compound, space group, case, method, result
Co3 Fe1, "P4/mmm, no. 123", +2% biaxial strain in the (001) plane, DFT-PBEsol, "density of states within about 0.2 eV of the Fermi level 1.096 states/eV per atom; mean Fermi velocity 3.195 10⁵ m/s; spin polarisation near the Fermi level -61.11 %; largest spin moment on one atom 2.488 μB; energy relative to the unstrained cell 5.974 meV/atom; mean in-plane stress, positive in tension 4.144 GPa"
Hf1 Pt1 Si1, "F4̄3m, no. 216", -, LAK, mean electron mass 1.13 m_e
Al1 Ti1, "P6̄m2, no. 187", +2% biaxial strain in the (0001) plane, LAK, "density of states within about 0.2 eV of the Fermi level 1.136 states/eV per atom; mean Fermi velocity 3.194 10⁵ m/s; energy relative to the unstrained cell 8.887 meV/atom; mean in-plane stress, positive in tension 4.070 GPa"
VPtTe4, C2/m, -1.5% uniaxial strain along [001], PBE+D3(BJ), computed band gap 0.0 eV
Se2 Sn1 Sr1, "P4/mmm, no. 123", -, PBE0@PBE, computed band gap 1.0 eV
Co1 Ni3 Si4 Ti4, "Pm, no. 6", -2% biaxial strain in the (001) plane, DFT-PBE, lattice constant a 6.031 Å; lattice constant b 3.588 Å; lattice constant c 7.123 Å; density 5.805 g/cm³; mean distance to the nearest neighbour 2.376 Å; shortest distance from Si to its first shell of neighbours 2.275 Å
ordered W₀.₅Mo₀.₅Te₂, "P6̄m2, no. 187", -, HSE06@PBE, computed band gap 1.1 eV
Ba2 Nb1 O6 Zr1, "Fm3̄m, no. 225", -, DFT-PBE, lowest optical phonon at the zone centre (negative if imaginary) 101.6 cm⁻¹